Simulation summary

r2SCAN meta-GGA run on InGaZnO₄ (amorphous, low density, 5.24 g/cm³), In atom (bonded to 5 O; to 6 O without the defect; 2.32 Å from the defect) at an O vacancy holding one H (charge +1; as H on metal; the missing O was bonded to 2 In and 1 Ga; nearest metals Ga at 1.8 Å, In at 2.3 Å, In at 2.4 Å, Ga at 3.3 Å and In at 3.4 Å) (remark: such values missed their lab check, which had only other elements; a learned potential made the glass) finished: ¹¹⁵In C_Q = -186 MHz, electric-field-gradient (EFG) asymmetry η = 0.56